Calculated properties

Q: What does r2SCAN-L give for the point defect Cd(Al) in tetragonal Ru2IrCuAl4 (space group P4/mmm) (1 in 16)?
A: The density of states within about 0.4 eV of the Fermi energy is 0.353 states/eV per atom.

Task: estimate the WC result for the neutral point defect V(La) (site 2 of 2) in monoclinic La3Ag3Zn8 (space group C2/m) (28-atom cell).
Answer: density of states within about 0.4 eV of the Fermi energy 0.572 states/eV per atom

Q: What does r2SCAN give for the neutral point defect Mg(Pt) in tetragonal SrMg2PtIn (space group I4mm) (25-atom cell)?
A: The density of states within about 0.4 eV of the Fermi energy is 0.521 states/eV per atom.

Q: What does r2SCAN give for orthorhombic Sc2PtNiZn4 (space group Amm2)?
A: The density of states within about 0.4 eV of the Fermi energy is 0.497 states/eV per atom.

Q: What does r2SCAN give for orthorhombic MnAl6?
A: The density of states within about 0.4 eV of the Fermi energy is 0.312 states/eV per atom.

Task: estimate the PBEsol result for the point defect Rh(Co) (site 1 of 2) in tetragonal Sc4FeCo3 (space group I4/mmm) (1 in 12).
Answer: density of states within about 0.4 eV of the Fermi energy 0.794 states/eV per atom

Task: estimate the HSE06 result for the neutral point defect V(Ir) (site 3 of 3) in orthorhombic La4Ir3Cu (space group Pmm2) (32-atom cell).
Answer: density of states within about 0.4 eV of the Fermi energy 0.517 states/eV per atom

Task: estimate the LDA result for the point defect Pb(Al) (10-fold site) in monoclinic LaMn4Al8 (space group C2/m) (1 in 16) (remark: not the ground state).
Answer: density of states within about 0.4 eV of the Fermi energy 0.641 states/eV per atom, spin polarization near the Fermi level -40.64 %, total magnetic moment per cell 20 μB and max. atomic spin moment ms 2.842 μB

Task: estimate the HSE12s result for a neutral Ba interstitial in Ba2MgAu3Zn4 (space group P-4m2) (30-atom cell).
Answer: density of states within about 0.4 eV of the Fermi energy 0.456 states/eV per atom

Task: estimate the r2SCAN result for cubic ZrNbRu2 (space group Fm-3m).
Answer: density of states within about 0.4 eV of the Fermi energy 1.028 states/eV per atom

Task: estimate the HSE06 result for the point defect Ta(Zr) (12-fold site) in monoclinic Zr3Cu4Si4 (space group C2/m) (1 in 9).
Answer: density of states within about 0.4 eV of the Fermi energy 0.337 states/eV per atom

Q: What does mBEEF give for In substituting for Ag (7-fold site) in LaAg8Te6 (space group R-3) (1 in 16)?
A: The density of states within about 0.4 eV of the Fermi energy is 0.154 states/eV per atom.